First-principles data

## AgAsO₂ (P2₁/m)
r²SCAN results
remark: doubtful: it relaxed to a cell whose proportions differ from the given one's by over 8%
E_form: -0.77 eV per atom

## AgCu₂Al (P4/mmm)
r²SCAN results
mean atomic volume: 13.7 Å³/atom

## chalcopyrite CuBSe₂, uniaxial strain ∥ [001]: -4.5%
PET-OMAD-S+D3(BJ) (machine-learned potential) results
energy relative to the unstrained structure: 7.913 meV/atom
uniaxial normal stress (compression negative): -3.371 GPa

## OsSi₄Sb₄ (P1)
vdW-DF2 results
mean atomic volume: 25.8 Å³/atom